Al2GaPAs2 in Imm2, -3% (100) biaxial strain, out-of-plane dimension fixed / GGA-PBEsol / lowest zone-centre optic mode frequency (negative when imaginary): 82.36 cm⁻¹ / relative permittivity ε_r (electronic contribution, averaged over directions): 9.809 / directionally averaged long-wavelength refractive index: 3.132
SnFeMg in P4/nmm, 90-degree spiral spin configuration / BLYP / net magnetization: 0.00 μB/atom
Ga2CdGeAs4 in I-42m, in the CdGa2SnAs4 lattice / r²SCAN / mean distance to the closest neighbouring atom: 2.520 angstrom / ⟨d⟩ from the Ge site to its 4 NNs: 2.489 angstrom
Nb3TiCN3 in P3m1 / GGA-PBEsol / mean atomic volume: 10.5 Å^3/atom
Al2Ga2NP3 in Cm, -1% equibiaxial strain in (100) / PET-OMat-S (machine-learned potential) / mean atomic volume: 17.6 Å^3/atom
ordered Mg0.2Hg0.8Se0.2Te0.8 in R3m / HLE17 / calculated band-gap energy: 0.00 eV
CdCu4Zr in F-43m / SCAN / density of electronic states g(E) within roughly 0.2 eV on either side of the Fermi level: 0.189 states/eV per atom
ordered Mg0.5Cd0.25Hg0.25Se0.25Te0.75 in Pm / r²SCAN / formation enthalpy: -0.76 eV/atom
GeFBr in P21/m / TASK / calculated direct band gap: 3.558 eV
Ag3AsO3 in R3c, +0.75% equibiaxial strain in (0001) / LDA / m_h* (harmonic average over directions): 1.229 m₀ / E_strained − E_unstrained: 0.587 meV/atom / average in-plane stress (σ_xx + σ_yy)/2 (tensile > 0): 0.895 GPa
AuPdSb4 in P4/mmm / GGA-PBEsol (remark: without LO-TO splitting) / highest optical phonon frequency at Γ: 147 cm⁻¹
Al5P2AsSb2 in Imm2, at 6 GPa / r²SCAN / calculated band-gap energy: 1.11 eV
Sr2GaTaO6 in I4/m / GGA-PBEsol / formation enthalpy: -2.89 eV/atom
HgCrO2 in R-3m, udud magnetic order / HSE / net magnetization: 0.02 μB/atom
NbIr3Al2 in P4/mmm / SG4 / formation enthalpy: -0.85 eV/atom
Sr4TiGeO8 in Cmmm / HSE / calculated band-gap energy: 4.64 eV
RuAl2 in Pnma / GGA-PBEsol / density of electronic states g(E) within roughly 0.4 eV on either side of the Fermi level: 0.384 states/eV per atom / Hill shear modulus: 88.00 GPa / Hill-averaged Young's modulus: 225.8 GPa / ΔE (vs. Fddd phase): 92.57 meV/atom / Hill-averaged Poisson ratio: 0.283 / isotropic aggregate V_P: 6.840 km s⁻¹
HgPbS2 in P3m1, pressure: 2 GPa / SCAN (remark: doubtful) / m_e*: 0.36 m₀
Pd3Ir in Pm-3m, in the IrRh3 lattice / r²SCAN / compression modulus: 313 GPa
Al2Fe3Ti in P4/mmm / MN15-L (remark: doubtful) / density of electronic states g(E) within roughly 0.2 eV on either side of the Fermi level: 0.769 states/eV per atom / maximum local spin moment: 2.378 μ_B
Ni5GeSi in P4/mmm, +2% biaxial strain in the (110) plane, other dimensions held / PET-OMat-S (machine-learned potential) / E_strained − E_unstrained: 11.79 meV/atom / average in-plane stress (σ_xx + σ_yy)/2 (tensile > 0): 7.598 GPa
C2H6Mg in P21/c / HSE06+D3 / density ρ: 1.212 g/cm^3 / mean distance to the closest neighbouring atom: 1.215 angstrom / a: 6.805 angstrom / b-axis lattice constant: 7.447 angstrom / lattice parameter c: 6.524 angstrom / conventional-cell β: 115.6 deg
Cs2SeS2 in Cmc21, under uniaxial strain of -3% in the [001] direction / GGA-PBEsol / m_e*: 0.56 m₀
Ca2IrO4 in I4/mmm / HSE (remark: doubtful: the cell isn't fully relaxed) / calculated band-gap energy: 0.00 eV
Fe7Ni2 in P-3m1, +2.4% biaxial strain in the (0001) plane / GGA-PBEsol / strain perpendicular to the (0001) plane: -1.269 %
TiSnSe4 in C2/m / r2SCAN+rVV10 / mean atomic volume: 24.5 Å^3/atom
Ta2TiCr2C5 in R3m / rMS-RPBEl / net magnetization: 0.43 μB/atom
C6Al2Cl10N2S4 in P-1, pressure: 2 GPa / rVV10 / lowest zone-centre optic mode frequency (negative when imaginary): 36.36 cm⁻¹
HgCd2S2Te in I-4m2 / r²SCAN / m_h* (harmonic average over directions): 0.185 m₀
Cu3TeF8 in C222 / GGA-PBEsol / density of electronic states g(E) within roughly 0.4 eV on either side of the Fermi level: 0.531 states/eV per atom / spin polarisation near the Fermi level: -61.11 % / maximum local spin moment: 0.305 μ_B
Pb2ZnSnSe2S2 in Pm / GGA-PBEsol / formation enthalpy: -0.46 eV/atom
WTiZrTe6 in P312 / r2SCAN+rVV10 / a: 6.509 angstrom / lattice parameter c: 6.806 angstrom / density ρ: 7.239 g/cm^3 / mean distance to the closest neighbouring atom: 2.779 angstrom